DFT results

crystal & symmetry & system & functional & remark & average electron speed at the Fermi level [10⁵ m/s] \\
\hline
palladium telluride (PdTe) & F$\bar{4}$3m & - & r²SCAN & doubtful & 7.569 \\
lead cadmium telluride (PbCdTe$_{2}$) & Amm2 & - & rev-vdW-DF2 & doubtful & 3.411 \\
Ba-Sr-Ir-Mg compound BaSrIrMg & R3m & +2.4% equibiaxial strain in (0001), other strain components zero & vdW-DF2 & doubtful & 3.977 \\
yttrium gallium antimonide (YGa$_{2}$Sb) & P4/mmm & - & HSE & doubtful & 8.224 \\